## rhombohedral In1 Na1 Se2 in R-3m, No. 166, (11-20) facet, t_film = 5.9 Å
PBEsol results
surface energy: 0.5 J/m2

## θ-Al2Cu in I4/mcm, No. 140, (101) facet, t_film = 7.5 Å
PBEsol results
surface energy: 1.3 J/m2

## phi-AgIn2 in I4/mcm, (101) surface, 11.1 Å film
PW91 results
remark: doubtful: it includes the strain energy of another functional's geometry
surface energy: 0.5 J/m2

## tetragonal O4 V1 Y1 in I41/amd, No. 141, (110) facet, t_film = 5.0 Å
PBEsol+U results
remark: doubtful: it includes the strain energy of another functional's geometry
surface energy: 0.8 J/m2

## orthorhombic ordered Mg0.5Cd0.25Zn0.25O in Amm2, No. 38, (010) facet, t_film = 12.0 Å
r²SCAN results
surface energy: 1.0 J/m2

## orthorhombic Nb1 O4 Ti1 in Cmmm, No. 65, (100) facet, t_film = 9.9 Å
PBE results
remark: doubtful: it includes the strain energy of another functional's geometry
surface energy: 0.8 J/m2

## LiLaTiO4 in P4/nmm, (100) surface, 5.6 Å film
PBEsol+U results
remark: doubtful: it includes the strain energy of another functional's geometry
surface energy: 1.2 J/m2

## orthorhombic CaBr2, (001) facet, t_film = 4.3 Å
PET-MAD-S 1.6 (machine-learned potential) results
surface energy: 0.3 J/m2